BaAgZn$_2$ (11$\bar{2}$0) surface in R3m, film 6.7 angstroms in thickness / r2SCAN+SOC / electronic density of states near the Fermi level (within about 0.2 eV) 0.449 states/eV per atom